Computed values

crystal	space group	functional	formation energy [eV/atom]	experiment
In2Al3As3P2	R3m	GGA-PBEsol	-0.36	-
InAsO<sub>4</sub> (indium arsenate)	I4<sub>1</sub>/a	SCAN+rVV10	-1.66	InAsO4 (phase not stated): formation enthalpy = -233.8 kcal/mol (298 K)